Pt₅TlSi [#123], r2SCAN-optimized geometry by r²SCAN + Boltzmann transport with a constant relaxation time (remark: this method missed its lab check on Hall coefficients for a constant mean free path) -> ordinary weak-field Hall coefficient at 295 K (negative if electron-like) (field along a) 5.25 ×10⁻¹⁰ m³/C, ordinary weak-field Hall coefficient at 295 K (negative if electron-like) (field along c) 2.10 ×10⁻¹⁰ m³/C, ordinary weak-field Hall coefficient at 295 K (negative if electron-like) (averaged over directions) 4.20 ×10⁻¹⁰ m³/C
GaAs (F-43m) with C replacing 3.7% of the As atoms (8.1×10²⁰ cm⁻³), without spin-orbit coupling, periodic arrangement of neutral dopant atoms, undoped bulk r2SCAN cell dimensions by TASK on r²SCAN geometries (remark: not checked against measurements) -> Fermi level below the valence band edge (undoped host with as many holes in rigid bands) 0.263 eV, density of states at the Fermi level (undoped host with as many holes in rigid bands) 4.9e+21 per eV per cm³
a shorted capacitor of wurtzite AlN (0001) between VO2-ended SrVO3(001) electrodes, 8 cation planes thick, cubic perovskite SrVO3 strained to fit the film, abrupt single-domain model, at the interface that the polarization points away from by r²SCAN+rVV10 (remark: not checked against measurements; an electrode reconstructed) -> distance from the film's outermost cations to the electrode's first plane 2.79 Å, buckling of the electrode's first plane 1.01 Å, Bader charge of the nearer half of the electrode 2.68 e/nm², mean Bader charge of the film's outermost N -2.17 e, greatest height of the film's N beyond its outermost cations 0.82 Å
C_Ni defect 1.7 Å beneath the Ni/Si-terminated (111) surface of NiSi, off-site relaxation of C, indices for a cell with b < a < c by BEEF-vdW on rescaled rev-vdW-DF2 geometries (remark: the same calculation in rev-vdW-DF2 missed its lab check on pure metals) -> substitution energy (C taken from gaseous CH4 minus 2 H2, Ni returned to ferromagnetic solid Ni) 3.61 eV, segregation energy (from the like site 4.0 Å deep, negative if this site is favored) -0.54 eV
InGaZnO₄ in the amorphous phase, O atom (of a hydroxyl; neighbours Zn at 2.00 Å (which has 4 O), Zn at 2.15 Å (4 O), In at 2.18 Å (6 O); H at 0.979 Å; 0.98 Å from the defect) at interstitial H (charge +1; as a hydroxyl; nearest metals Zn at 2.5 Å, Zn at 2.5 Å, In at 2.6 Å, Zn at 2.7 Å and Ga at 3.1 Å) by LAK on r²SCAN geometries (remark: such values missed their lab check; a learned potential made the glass; includes a lasting rearrangement of the glass; the sign means little, as η is near 1) -> quadrupole coupling C_Q of ¹⁷O -5.81 MHz, field-gradient asymmetry η 0.74
bond scission of adsorbed SiH₂OH that gives SiHOH* and H* on molybdenum (110) by rev-vdW-DF2 (remark: not checked against measurements) -> reaction energy (each species adsorbed separately) -0.43 eV
calcium-doped wurtzite ZnO (8.33% of cation sites), (0001) film, -1% epitaxial strain, one Zn₄₄Ca₄O₄₈ SQS supercell by r²SCAN+rVV10 (remark: not checked against measurements) -> electromechanical coupling kt² 9.3 %
electron-induced dipolar dissociation of gaseous SiHF₂Br into F⁻ and SiHFBr⁺ by B2GP-PLYP-D3(BJ)//ωB97X-D3(BJ) (remark: not checked against measurements) -> thermochemical threshold energy at 0 K 11.23 eV
beta-Si3N4 [P63/m], interstitial Au, net spin 1 μB at charge -2 and 0 μB at charge -3 by HSE06 + one-dimensional multiphonon theory (remark: one charge is never the lowest (negative U); the repulsion is overstated; depends on where the coupling is taken; such values missed their lab check badly, and real capture can be far faster) -> direct multiphonon capture cross-section at 300 K (electron capture at charge -2) 6.5e-20 cm², direct multiphonon capture cross-section at 150 K (electron capture at charge -2) 2.1e-21 cm², direct multiphonon capture cross-section at 450 K (electron capture at charge -2) 3.1e-19 cm², direct multiphonon capture coefficient at 300 K (electron capture at charge -2) 9e-13 cm³/s, activation energy of the capture cross-section near 300 K (electron capture at charge -2) 0.11 eV
clean (100) surface of silicon with p(2×2) ordering of buckled dimers, C atom (in C2F3O2; bonded to 2 O and C, and to Si of the surface) of reacted CF3COOH (split into C2F3O2 (on Si) and H (on Si)), coverage 0.85 × 10¹⁴ cm⁻² by r²SCAN on r²SCAN+rVV10 geometries (remark: other products may be lower) -> Bader charge of C (ground state) 0.60 e, Bader charge of C (with the core hole, counting its charge) -0.17 e, adsorbate's gain of Bader electrons with the core hole (which overstates the charge transfer) 0.44
GaEt3 adsorbed on α-quartz SiO2(0001) with 9.7 geminal silanols per nm², undissociated, 0.70 molecules/nm² by ωB97M-V//r²SCAN+rVV10 (remark: the same calculation in r2SCAN+rVV10 missed its lab check) -> adsorption energy (negative if bound) -0.95 eV
amorphous HfO2 with 6.7 OH per nm², reaction O-[C3H9Si]* + HfCp(NMe2)3 → O-Hf(C5H5)(NMe2)2* + [C3H9Si]NMe2 (HfCp(NMe2)3 = (cyclopentadienyl)tris(dimethylamido)hafnium) at a full inhibitor layer of (dimethylamino)trimethylsilane (bound by SiMe3(NMe2) + H* → SiC3H9* + C2H7N; 2.5 per nm²), 1.19 nm² cell, gas at 10 Pa by transition-state theory on optB88-vdW//r²SCAN+rVV10 (remark: not checked against measurements; a higher saddle may lie on the way; from a constrained structure, not a true saddle; one patch of a glass that a learned potential made; the true top may be higher; with estimated vibrations) -> log10 of the rate constant of the reaction from the adsorbed state in s⁻¹ (250 °C) -17.5
gaseous SbO2, name: antimony dioxide by binary-encounter-Bethe (BEB) theory on Hartree-Fock orbitals with an ωB97M-V threshold (remark: not checked against measurements) -> total electron-impact ionization cross section at 12 eV 0.151 Å², total electron-impact ionization cross section at 15 eV 0.687 Å², total electron-impact ionization cross section at 20 eV 1.90 Å², total electron-impact ionization cross section at 30 eV 3.84 Å², total electron-impact ionization cross section at 50 eV 5.51 Å², total electron-impact ionization cross section at 70 eV 5.98 Å²
AlN, phosphorus replacing aluminum, charge -2, atom: P with 2 N at 1.84 to 1.85 Å and 2 Al at 2.54 Å, part of the defect by HSE06 ΔSCF on r²SCAN geometries (remark: such values missed their lab check, which had only other elements) -> core-level P 2p binding-energy shift (relative to P on Al's site at charge +2) -6.65 eV
surface reaction CH₃C* + O* ⟶ CH₂C* + OH* on the W(110) slab by RPBE//rev-vdW-DF2 (remark: not checked against measurements) -> reaction energy (each species adsorbed separately) 1.42 eV
YF₃(010), reaction Y(CH3)2* + F* → Y vacancy + YF(CH3)2(g) at a top Y atom (originally bonded to 8 F), periodic surface cell, 1.66 nm² in area by RPBE//r²SCAN+rVV10 (remark: not checked against measurements) -> desorption energy of the etch product 2.84 eV
Al(CH3)Br2 adsorbed on Al-terminated Al3Ta(110) by optB88-vdW//rev-vdW-DF2 (remark: the same calculation in rev-vdW-DF2 missed its lab check on binding energies) -> harmonic free energy of adsorption at 10 Pa (200 °C) -0.74 eV, harmonic free energy of adsorption at 10 Pa (300 °C) -0.47 eV, harmonic free energy of adsorption at 10 Pa (400 °C) -0.21 eV
the gas-phase dissociative ionization e⁻ + Rh(CO)(NH3) → Rh(NH3)⁺ + CO + 2 e⁻ by CCSD(T)//ωB97X-D3(BJ) (remark: not checked against measurements; a large triples correction) -> thermochemical threshold energy at 0 K 8.79 eV
SiF₃(CH₂SiH₃) + H₂O reaction yielding SiH₃(CH₃) + SiF₃(OH) in water, purely implicit solvation in pure water, undissociated molecules at 1 M by ωB97M-V/SMD//B3LYP-D4 (remark: checked against only a few measurements) -> Gibbs energy of reaction at 25 °C -81.6 kJ/mol, electronic energy of reaction -67.6 kJ/mol
GaN, silicon replacing gallium, charge +1, C3v symmetry, local vibrational mode: the 3rd highest of 5, mainly a stretch of N-Si by r²SCAN (remark: may lie within the host's longitudinal optical band) -> share of the mode's kinetic energy (on an N 1.79 Å from the defect's Si) 0.57, share of the mode's kinetic energy (on the defect's Si) 0.17
AlSb [F-43m], Si on Sb's site by r²SCAN+rVV10 with HSE06 band edges + a hydrogenic model with r²SCAN's band mass (remark: spin-orbit coupling matters here, and is left out; this method missed its lab check) -> transition level above valence band (0/-1) 0.06 eV, transition level below conduction band (0/-1) 1.70 eV
gaseous GaCp3 by PBE0-D3(BJ) -> shortest Ga-C distance (centre to ligand) 2.022 Å, longest Ga-C distance (centre to ligand) 3.284 Å, intrinsic atomic orbital charge on the central Ga 0.90 e, Bader charge on the central Ga 1.29 e
ordered Hf₀.₅Zr₀.₅O₂ [#7], zinc hopping between interstitial positions, an ordered alloy, path: the lowest for long-range travel along one line, charge +2 by GGA-PBEsol (remark: a rival form or path lies close; not checked against measurements) -> migration volume (positive if pressure raises the barrier) 1.3 Å³, slope of the migration barrier with tensile biaxial strain in the (001) plane -51 meV/%, slope of the migration barrier with tensile strain under uniaxial stress along [100] -47 meV/%
bare ruthenium(0001), reaction Ru(tmm)(CO)3 → C7H5O3Ru* + H* (by C-H scission; Ru(tmm)(CO)3 = tricarbonyl(trimethylenemethane)ruthenium) at a full inhibitor layer of ethanol (bound by EtOH → C2H5O* + ½ H2; 5.7 per nm²), 10 Pa gas pressure, 1.57 nm² cell by transition-state theory on rev-vdW-DF2//r²SCAN+rVV10 (remark: not checked against measurements; an unconfirmed saddle; the inhibitors move aside, over an unknown barrier; with estimated vibrations) -> Arrhenius activation energy of the reaction from the adsorbed state (250 °C) 1.18 eV, log10 of the rate constant of the reaction from the adsorbed state in s⁻¹ (250 °C) 1.0, log10 of the reverse rate constant in s⁻¹ (250 °C) 7.8, log10 of the reaction probability per collision (250 °C) -14.1